First-principles data

With r2SCAN+rVV10, we obtain for Ca1 F12 Sb2 [C2] a G of 10.3 GPa, an elastic modulus of 26.3 GPa, a Poisson's ratio ν of 0.27, a volumetric mass density of 4.03 g/cc, an inverse volume compressibility of 18.8 GPa and a universal anisotropy factor A_U of 1.5.

With r²SCAN, we obtain for Ba3 Nb2 O9 Pu1 [P-3m1] a modulus of the Pu atomic spin moment with SO coupling of 3.95 Bohr magnetons.

With r2SCAN+rVV10, we obtain for LuCmTe3 [Cmcm] a m_e*[100] of 0.31 m_e, an electron effective mass along the c axis of 0.77 m_e and an electron effective mass along [010] of 1.1 m_e.

Calculations on Ca2 O6 Ru1 Zn1 [C2/m] with r²SCAN yield an average Ca Bader charge of 1.62 e, an average Zn Bader charge of 1.42 e, an average Ru Bader charge of 2.23 e and an average O Bader charge of -1.15 e.